compound, system, theory, remark, energy barrier relative to the adsorbed reactants [eV], energy of the transition state with respect to the infinitely separated reactants [eV], reverse barrier from the adsorbed products [eV], effective barrier with desorption included (largest climb from any state to a later one along the reaction path) [eV]
(101)-oriented alpha-cristobalite SiO₂ with a silanol number of 4.9 OH/nm2 (all single silanols), "reaction O-H* + SiH2I2 → O-SiHI2* + H2 (first ligand exchange), slab area 1.63 nm² per cell", RPBE//r²SCAN+rVV10, r2SCAN+rVV10 missed its lab check on barriers, 1.42, 1.69, 2.33, 1.69